Q: What does r2SCAN+rVV10 give for fluorinated rutile GeO2(110), with 5.6 terminal F and 5.6 bridging F per nm², after adsorbing 0.9 HF per nm² (1.07 nm² cell) (remark: from a provisional projection; sensitive to the slab's thickness)?
A: The average ICOHP of the H-F bonds for added H coordinated to 1 F is -9.38 eV and the mean H-F bond order (ICOBI) for added H bonded to 1 F is 0.69.